Simulation summary

| formula | symmetry | functional | result |
|---|---|---|---|
| RbMgInBr4 | P21/m | r2SCAN+rVV10 | electron occupation of the 4p subshell per rubidium atom 6.0; band center ε_4p − E_VBM of occupied Rb states -10.02 eV; electron occupation of the 5s subshell per indium atom 1.9; band center ε_5s − E_VBM of occupied In states -2.24 eV; electron occupation of the 5p subshell per indium atom 0.8; electron occupation of the 4p subshell per bromine atom 5.6 |
| C13H14ClN3O3 | P-1 | r2SCAN+rVV10 shifted to the HSE06 gap | refractive index at 589 nm in a direction 25° from the a axis 1.51; refractive index at 589 nm at 19° to the c axis 1.87; refractive index n at 36° from [010] (λ = 589 nm) 1.99 |
| Sc6Pd5Si | Cmmm, #65 | r2SCAN meta-GGA | bare intraband plasma frequency ħω_p 4.05 eV; lowest principal unscreened plasma frequency 3.77 eV; lowest plasmon energy 12.17 eV; −ε1/ε2 at 633 nm 0.57; solar absorptivity of the opaque material 41 %; T_lum (film thickness 10 nm) 54 % |
| ZnZr6N4 | Cmcm, #63 | r2SCAN meta-GGA | free-carrier plasma frequency 3.15 eV; RMS Fermi velocity 4.01 ×10⁵ m/s; resistivity–mean free path product (ρλ) 21.9 ×10⁻¹⁶ Ω m²; lowest Drude plasma frequency 2.01 eV; maximum plasma frequency 3.65 eV; electrical resistivity times electron mean free path (ρ·λ) for transport along the best axis 17.1 ×10⁻¹⁶ Ω m² |
| BiCuOS | C2221, #20 | r2SCAN meta-GGA | volume 19.2 A^3/atom |
| LaCuMgFeO6 | Pc, #7 | r2SCAN+U | mean combined spin moment of each Fe atom and the polarization it induces 4 Bohr magnetons |
| AgSeF6 | Fm-3m, #225 | r2SCAN meta-GGA | bare intraband plasma frequency ħω_p 2.68 eV; lowest plasmon energy 1.11 eV; interband absorption onset energy 1.18 eV; width of the transparency window above the plasmon 0.07 eV; −ε1/ε2 at 633 nm 4.2; solar absorptivity of the opaque material 60 % |
| CuGe2SiAs4 | Fmm2, #42 | r2SCAN meta-GGA | ρ × λ (worst axis) 65.8 ×10⁻¹⁶ Ω m² |
| La2Ni2Al | P4/mbm, #127 | r2SCAN meta-GGA | ε2^inter(3 eV) 13; ε2^inter(5 eV) 7.0 |
| Na5AgCl6 | C2/m | r2SCAN meta-GGA | ΔHf -1.85 eV per atom |
| C4H20N4O6P2Zn | P21/c, #14 | r2SCAN+rVV10 | 46 component of the elastic stiffness tensor in Voigt notation 0.4 GPa |
| CaYPd5Ge2 | P4/mmm, #123 | r2SCAN meta-GGA | volume 17.8 A^3/atom |